Simulation summary

The recoil ejection of CuCl from the surface of Cu(100), with half a layer of Cl in fourfold hollows (c(2×2)) (CuCl kicked as a unit along the outward surface normal, shared ligands included, bound by 8 Cu-Cu, 1 Cu-Cl and 3 Cl-Cu bonds, Cu 1.66 Å below the topmost atom, 1.01 nm² supercell, T = 0 K, one 6.222 eV recoil trajectory) was studied in r2SCAN molecular dynamics, where its rise of the CuCl (at 134.57 fs) equals 3.52 Å, its rise of the CuCl (at 162.53 fs) equals 4.04 Å, its rise of the CuCl (at 194.78 fs) equals 4.54 Å, its rise of the CuCl (at 236.71 fs) equals 5.04 Å and its rise of the CuCl (at 294.49 fs) equals 5.53 Å.